First-principles data

| formula | symmetry | theory | remark | maximum local spin moment [μB] |
|---|---|---|---|---|
| CuRuCa₂O₆ | R3 | DFT-r2SCAN | doubtful | 1.688 |